DFT results

crystal; symmetry; case; method; remark; result
CS2; P42/mnm; +0.75% isotropic strain within the (001) plane; r2SCAN+rVV10; doubtful; hole mass (harmonic mean over directions) 1.212 m_e
C16H8F6O6S2; P-1; at p = 6 GPa; HSE06+D3; -; calculated band gap 2.3 eV
Fe2Ca3O5Cl2; I4/mmm; -; WC; doubtful: it includes the strain energy of another functional's geometry; formation energy -2.4 eV/atom
Nb-Mn-Fe-Al compound Nb2Mn2FeAl; Cmcm; -; DFT-PBEsol; -; formation energy -0.3 eV/atom
Co-Pt compound CoPt3; C2/m; parallel spin configuration; DFT-PBEsol; -; "lattice constant a 8.997 Å; lattice constant b 2.710 Å; lattice constant c 4.700 Å; density 18.98 g/cm³; mean distance to the nearest neighbour 2.665 Å"
Zn2Mg2SrBaN4; Amm2; -; DFT-r2SCAN; -; formation energy -0.3 eV/atom
Nb4Al; Fmmm; -; DFT-r2SCAN; -; longest distance from Nb to its first shell of neighbours 3.405 Å
C4H6N6O3; C2/c; +2.4% isotropic strain within the (001) plane; HSE06+D3; -; calculated band gap 3.6 eV